[ωB97X-D3(BJ)] gaseous YH(NMe2)2⁻, doublet, anion of: bis(dimethylamido)hydridoyttrium: charge on the Y atom from Hirshfeld population analysis (HPA) = 0.11 e, Hirshfeld charge on the terminal H atom bonded to the central Y = -0.31 e, charge per NMe2 ligand (Hirshfeld) = -0.40 e, Y Hirshfeld spin population = 0.89, Hirshfeld spin population on the terminal H atom bonded to the central Y = 0.02, Hirshfeld spin population ρ_s of each NMe₂ ligand = 0.05
[ωB97X-D3(BJ)] gaseous YCl3(PMe3)⁻, doublet, anion of: trichloro(trimethylphosphine)yttrium: charge on the Y atom from Hirshfeld population analysis (HPA) = 0.19 e, algebraically smallest Hirshfeld charge of an individual chlorine atom = -0.42 e, most positive Hirshfeld charge on a single Cl atom = -0.37 e, net Hirshfeld charge on the coordinated trimethylphosphine = -0.02 e, Y Hirshfeld spin population = 0.76, per-atom Cl Hirshfeld spin population = 0.02
[ωB97X-D3(BJ)] gaseous Y(NH2)(NMe2)2⁻, doublet, anion of: amidobis(dimethylamido)yttrium: charge on the Y atom from Hirshfeld population analysis (HPA) = 0.20 e, Hirshfeld charge of the amido ligand = -0.37 e, charge per NMe2 ligand (Hirshfeld) = -0.41 e, Y Hirshfeld spin population = 0.87, Hirshfeld ρ_spin(NH2) = 0.03, Hirshfeld spin population ρ_s of each NMe₂ ligand = 0.05